formula; system; functional; remark; result
elementary step CH2CHOH* + * → CH2COH* + H* on Ir(111); -; rev-vdW-DF2; -; "C-H distance in the transition state (breaking bond) 1.19 Å; magnitude of the transition state's imaginary frequency (rigid slab) 85 cm-1; net Bader charge on the adsorbate in the transition state -0.08 e; zero-point correction to the forward barrier -0.08 eV"
*Hf(NH)I4 → *Hf(NH)I3 + *I on the Hf/N-terminated HfN(100) facet; -; optB88-vdW//rev-vdW-DF2; "the same calculation in rev-vdW-DF2 missed its lab check; the program warned about an electronic state"; activation barrier from the adsorbed reactant 0.30 eV
bare Mo(110) slab; "Ta atom (in Cl3Ta; bonded to 3 Cl, and to 4 Mo of the surface) of reacted TaCl5 (split into Cl3Ta (on Mo) and 2 × Cl (on Mo)), coverage 0.89 per nm²"; RPBE ΔSCF on r2SCAN+rVV10 geometries; "not checked against measurements; other products may be lower; less sure for a transition metal in a compound"; core-level Ta 4f7/2 binding-energy shift (relative to Ta bonded to 5 Cl in gaseous TaCl5, after adding the adsorbate-free surface's work function) -5.41 eV
bare Ru(0001); "reaction Ru(EtCp)2 → C14H17Ru* + H* (by C-H scission; Ru(EtCp)2 = bis(ethylcyclopentadienyl)ruthenium) at a full inhibitor layer of (dimethylamino)trimethylsilane (bound by SiMe3(NMe2) → SiC5H14N* + ½ H2; 1.9 per nm²), 1.57 nm² cell, gas at 10 Pa"; transition-state theory on r2SCAN+rVV10; "not checked against measurements; from a constrained structure, not a true saddle; the inhibitors move aside, over an unknown barrier; the top may be a constrained point on the way into the layer; with estimated vibrations"; "Arrhenius activation energy of the reaction from the adsorbed state (250 °C) 0.44 eV; log10 of the prefactor of the reaction from the adsorbed state in s⁻¹ (250 °C) 12.1; log10 of the rate constant of the reaction from the adsorbed state in s⁻¹ (250 °C) 7.8; log10 of the reverse rate constant in s⁻¹ (250 °C) 6.7; log10 of the reaction probability per collision (250 °C) -5.4"
gaseous ZrF(NMe2); name: (dimethylamido)fluorozirconium; CCSD(T)//ωB97X-D3(BJ); "not checked against measurements; a ground state's spin is unsure"; "vertical ionization energy 6.36 eV; adiabatic ionization energy 6.04 eV; vertical electron affinity 0.78 eV; adiabatic electron affinity 0.86 eV"
single Br atom adsorbed on a suspended 2H-WSe2 monolayer; -; DFT-HSE06; not checked against measurements; formation energy when neutral (from solid Br) 0.66 eV
clean TiN (100) facet; "reaction SiMe(NMe2)3 → C7H20N3Si* + H* (by C-H scission, with the H going to the surface's N; SiMe(NMe2)3 = tris(dimethylamino)(methyl)silane), 1.16 nm² cell"; r2SCAN+rVV10; -; "Bader charge of the reacting Ti atom at the transition state 1.86 e; Bader charge of the reacting N atom at the transition state -1.74 e; Bader charge of the reacting C atom at the transition state -1.21 e; Bader charge of the reacting H atom at the transition state 0.36 e"
cubic boron nitride; Ni(i), neutral; DFT-HSE06; -; "on-site force constant of Ni (softest direction) 15.3 eV/Å²; on-site force constant of Ni (intermediate direction) 32.8 eV/Å²; on-site force constant of Ni (stiffest direction) 59.7 eV/Å²"
the gas-phase reaction Hf(N(CH3)2)3Cp + HOSiH2OSiH2OH → Hf(OSiH2OSiH2OH)(N(CH3)2)3 + CpH; "second reactant: a molecular model of a pair of neighbouring silanols; surface modeled: silica"; transition-state theory with Eckart tunneling on PW6B95-D3(BJ)//ωB97X-D3(BJ); "not checked against measurements; a proton relay through the neighboring OH wasn't searched, and can be far lower; another of the model's groups binds in the highest saddle, which may lie too low"; "log10 of the rate constant in cm³ molecule⁻¹ s⁻¹ (100 °C, high-pressure limit) -19.8; log10 of the rate constant in cm³ molecule⁻¹ s⁻¹ (200 °C, high-pressure limit) -19.3; log10 of the rate constant in cm³ molecule⁻¹ s⁻¹ (300 °C, high-pressure limit) -18.9; log10 of the rate constant in cm³ molecule⁻¹ s⁻¹ (400 °C, high-pressure limit) -18.6"
bare amorphous InGaZnO4; B atom (bonded to 3 F, and to O of the surface) of intact adsorbed BF3, coverage 0.86 per nm²; HSE06 ΔSCF on r2SCAN+rVV10 geometries; "not checked against measurements; one small patch, and a learned potential made the glass"; core-level B 1s binding-energy shift (relative to B bonded to 3 F in gaseous BF3) -3.04 eV
w-aluminium nitride; P(i); DFT-r2SCAN; "the spin is unsure; a lower state may be missing"; "unpaired electrons (charge +5) 0.0; unpaired electrons (charge +3) 0.0; unpaired electrons (charge +1) 0.0; unpaired electrons (charge 0) 1; unpaired electrons (charge -1) 0.0; local moment on the P atom (charge 0, in its PAW sphere) 0.30 μB"
the gas-phase ion-pair formation e⁻ + GaMe2(CF3) → GaMe2⁺ + CF3⁻ + e⁻; -; r2SCAN-D4//ωB97X-D3(BJ); not checked against measurements; thermochemical threshold energy at 0 K 7.55 eV